DFT results

| Crystal | Case | Theory | Remark | Result |
|---|---|---|---|---|
| pristine Al(111) | O atom (in CO; bonded to C) of the adsorbed product of the step Ni(CO)4 → Ni(CO)3* + CO*, adsorbed at a surface density of 0.91 × 10¹⁴ per cm² | RPBE ΔSCF on r2SCAN+rVV10 geometries | not checked against measurements; the product may have lower forms | O 1s BE shift (after adding the work function of the surface without adsorbates, reference: O attached to C in Ni(CO)₄ vapor) -3.66 eV |
| rhombohedral (R3m) InGaZnO₄ in which 6.25% of the In is replaced by Nb ([Nb] = 7.7×10²⁰ cm⁻³) | Ga–Zn layer-segregated crystal, periodically repeated neutral dopant, fixed undoped r2SCAN cell, 3m-symmetric site, no spin–orbit coupling | TASK on r2SCAN geometries | not checked against measurements; another form is close in energy, and other methods may prefer it; one dopant per cell can't show mixed charge states; dopant states pin the Fermi level, so the carrier count is an estimate | number of free electrons donated by each dopant atom 0.82 |